Computed values

Formula & Space group & System & Method & Remark & Result \\
\hline
Ir7Pt & Fm-3m & neutral vacant Ir site (next to 12 Ir), 32-atom cell & DFT (r2SCAN) & - & average nearest-neighbor outward relaxation at the defect site -0.008 angstrom; largest displacement magnitude among host-lattice atoms 0.008 angstrom \\
Sc4PtIn3(110) surface & P4/mmm & 6.8 Å film & BEEF-vdW & doubtful & density of states N(E) averaged over approximately E_F ± 0.2 eV 0.913 states/eV per atom \\